amorphous 4:1:1 indium-gallium-zinc oxide, O atom (bonded to 1 In and 2 Ga at 1.89 to 2.06 Å), pristine structure from quench run 2 by r²SCAN with semicore states (remark: such values missed their lab check; a learned potential made the glass; the sign means little, as η is near 1) -> ¹⁷O quadrupolar coupling constant C_Q -4.60 MHz
one Mg atom on free-standing graphene with a four-atom hole (one C and its three neighbours) whose 6 rim atoms each carry one H by r²SCAN+rVV10 (remark: this method missed its lab check) -> E_ads at the most favorable site, referenced to the isolated atom, positive for binding 0.48 eV, penetration transition-state energy vs. free atom 0.53 eV, relative energy of the deepest site (zero: Mg atom in its bulk) 1.33 eV, transition-state energy for passing through the sheet, relative to bulk Mg 2.34 eV, energy at the most stable site relative to an adatom on the pristine sheet -0.34 eV, saddle-point energy for permeation through the sheet, relative to an adatom on the pristine sheet 0.67 eV